Computed values

At the DFT-HSE06 level, Ba2BiO6Sb (Cm) (periodic 2/2 multilayer) shows a mean interatomic distance between bismuth and its 6 nearest neighbouring atoms of 2.317 Å and a mean interatomic distance between antimony and its 6 nearest neighbouring atoms of 2.034 Å.